Calculated properties

Q: What does PBEsol ΔSCF on r2SCAN+rVV10 geometries give for a C atom (in C12H29HfO4; bonded to 3 H and C; one of 8 alike) of reacted Hf(OiPr)4 (turned into C12H29HfO4 (with H from the slab, on O)) on OH-terminated α-cristobalite SiO₂(101) bearing 4.9 single Si–OH groups per square nanometer (surface concentration Γ = 0.61 nm⁻²) (remark: not checked against measurements; other products may be lower)?
A: The core-level C 1s binding-energy shift (relative to C bonded to 3 H and C in gaseous Hf(OiPr)4) is -0.32 eV.